{"formula": "LiAcPd2Ge2", "sg": "P-3m1", "xc": "DFT-r2SCAN", "shortest Pd–Ge bond length [Å]": 2.50, "shortest Li–Pd bond length [Å]": 2.69, "shortest Ac–Ge bond length [Å]": 3.27}